Calculated properties

| Compound | Space group | Case | Method | Remark | Result |
|---|---|---|---|---|---|
| Al$_{4}$Fe$_{2}$Mn | R$\bar{3}$m | - | PBEsol+DMFT | - | long-time d-shell moment in the paramagnet (maximum over sites) 2.935 μB; largest equal-time local magnetic moment of any d shell 3.193 μB |
| B$_{4}$Fe$_{3}$Mn | Pmm2 | - | PBEsol+DMFT | - | long-time d-shell moment in the paramagnet (maximum over sites) 1.072 μB; largest equal-time local magnetic moment of any d shell 2.132 μB; quasiparticle mass enhancement 2.392 |
| LiMnPd$_{2}$ | Fm$\bar{3}$m | - | PBEsol+DMFT | - | long-time d-shell moment in the paramagnet (maximum over sites) 4.014 μB; largest equal-time local magnetic moment of any d shell 4.093 μB |
| SrMoO3 | Imma | - | PBEsol+DMFT | - | long-time d-shell moment in the paramagnet (maximum over sites) 0.475 μB; largest equal-time local magnetic moment of any d shell 1.763 μB; quasiparticle mass enhancement 1.502 |
| Hf$_{4}$RhZr | P4/mmm | - | PBEsol+DMFT | - | long-time d-shell moment in the paramagnet (maximum over sites) 0.068 μB; largest equal-time local magnetic moment of any d shell 1.224 μB; quasiparticle mass enhancement 1.012 |
| B$_{2}$Co$_{2}$Sr | Fddd | - | PBEsol+DMFT | - | long-time d-shell moment in the paramagnet (maximum over sites) 0.051 μB; largest equal-time local magnetic moment of any d shell 1.389 μB; quasiparticle mass enhancement 1.186 |
| D019 SnTi$_{3}$ | P6$_{3}$/mmc | +1% biaxial strain in the (0001) plane | PBEsol+DMFT | - | long-time d-shell moment in the paramagnet (maximum over sites) 0.266 μB; largest equal-time local magnetic moment of any d shell 1.695 μB; quasiparticle mass enhancement 1.307 |
| Cr2Ti3O8 | C2/m | on the lattice of Cu2Ti3O8 | PBEsol+DMFT | - | long-time d-shell moment in the paramagnet (maximum over sites) 3.822 μB; largest equal-time local magnetic moment of any d shell 3.890 μB |
| CoFePt$_{5}$ | R3m | +1% uniaxial strain along [0001] | PBEsol+DMFT | - | long-time d-shell moment in the paramagnet (maximum over sites) 2.690 μB; largest equal-time local magnetic moment of any d shell 2.893 μB |
| Fe4PtPd | F-43m | -1% uniaxial strain along [001] | PBEsol+DMFT | - | long-time d-shell moment in the paramagnet (maximum over sites) 1.989 μB; largest equal-time local magnetic moment of any d shell 2.449 μB |
| Hf$_{2}$O$_{5}$Ti | Cmc2$_{1}$ | at 4 GPa | PBEsol+DMFT | - | long-time d-shell moment in the paramagnet (maximum over sites) 1.867 μB; largest equal-time local magnetic moment of any d shell 2.027 μB |
| KMnF3 | I4/mcm | +1.5% uniaxial strain along [001] | PBEsol+DMFT | not the ground state | long-time d-shell moment in the paramagnet (maximum over sites) 4.912 μB; largest equal-time local magnetic moment of any d shell 4.921 μB |